{"compound": "Rh", "space_group": "Fm-3m", "system": "decohesion at a (111) layer of aluminum atoms substituting for rhodium, 4.0 Al per nm² or 1 per 4 primitive cells of the plane, neutral cell, cut between atomic planes 2.19 Å apart", "method": "RPBE on rescaled r²SCAN geometries", "remark": "the same calculation in r2SCAN missed its lab check", "change in relaxed work of separation per Al atom (bulk-to-surface segregation energy, negative if embrittling) [eV]": -0.02, "relative shift of the relaxed separation work from the pure-crystal value [%]": -0.3}